Computed values

[r²SCAN on HSE06 geometries] rocksalt magnesium oxide, pair made of Ti replacing Mg and B replacing Mg, charge -1, spin 1, about Cs symmetry, nucleus: Mg with 6 O at 1.96 to 2.14 Å, 6.64 Å from the atom with the most spin (remark: the isotropic part lacks core polarization): ²⁵Mg isotropic hyperfine coupling constant = -1.47 MHz, axial component b of the ²⁵Mg hyperfine tensor (A∥ = A_iso + 2b) = -0.11 MHz